DFT results

Formula; System; Method; Remark; log10 of the equilibrium fractional coverage by the intact molecule at 250 °C, ignoring reactions
methylated amorphous SiO2 (a model of SiOCH), with 2.8 Si-CH3 and 1.4 OH per nm²; CF3COOH adsorbed, 1.45 nm² cell, gas at 10 Pa; transition-state theory on ωB97M-V//r2SCAN+rVV10; "not checked against measurements; one patch of a glass that a learned potential made; the slab may have a lower form"; -6.5